Computed values

PBEsol+SOC predicts that tetragonal Rh2UGe2(100) surface in #129 (6.2-Å-thick slab) (remark: not the ground state; doubtful: the cell's symmetry or starting geometry may have kept it from a lower structure) has a net magnetic moment μ of 0.43 Bohr magnetons per atom.